Calculated properties

We ran DFT-LDA on a neutral Ge vacancy in a sheet of GeS (32-atom cell, Ge-rich) (remark: doubtful: it includes the strain energy of another functional's geometry) and found that its defect formation energy is 2.25 eV. When a RuNi3Cu2(11-20) slab in P3m1 (t_film = 5.1 Å) is calculated with HSE06 hybrid DFT, the density of states within about 0.2 eV of the Fermi energy is 0.315 states/eV per atom, the spin polarization near the Fermi level is -0.28 % and the largest on-site spin moment is 1.664 Bohr magnetons. When the (010) surface of LaTaN2O in P21/m (5.8 Å film) is calculated with r²SCAN+D3(BJ)-ATM, the E_surf is 1.27 J m-2. We ran r2SCAN meta-GGA on FrPbBi in Imm2 and found that its atomic volume is 45.9 Å3/atom.